Simulation summary

Task: estimate the r2SCAN result for B20 CoGe [P2<sub>1</sub>3].
Answer: mass that the first step takes up as S 32.5 %

Q: What does r2SCAN give for monoclinic AlFe<sub>3</sub>Pt<sub>8</sub> [C2/m]?
A: The mass that the first step takes up as S is 5.5 %.

Q: What does r2SCAN give for rhombohedral NbPdRh<sub>2</sub> [R-3m]?
A: The mass that the first step takes up as S is 1.6 %.

Q: What does r2SCAN give for hexagonal GePd<sub>6</sub>Sn<sub>2</sub> [P-6]?
A: The mass that the first step takes up as S is 13.5 %.

Task: estimate the r2SCAN result for monoclinic As<sub>11</sub>Co<sub>4</sub>Te [Cm].
Answer: mass that the first step takes up as S 1.3 %